Task: estimate the CCSD(T)//PBE0-D3(BJ) result for the gas-phase reaction Al(CH3CH(CH2)CH3)Br2 → Al(CH3)Br2 + CH3CHCH2 (remark: the same calculation in ωB97M-V missed its lab check on main-group barriers).
Answer: single-step activation enthalpy at 298 K 153.5 kJ/mol

Task: estimate the r²SCAN+rVV10 result for a Pca2_1 ZrO2 (100) slab in vacuum (2 cation layers) (polarization along c, fluorine substituted for oxygen 2:1 on both surfaces, 2 O replaced per surface per 26 Å² cell) (remark: not checked against measurements).
Answer: percent change in the distance between cation planes 1 and 2 with respect to the bulk (counting inward from each surface and averaging the two) 1.7 %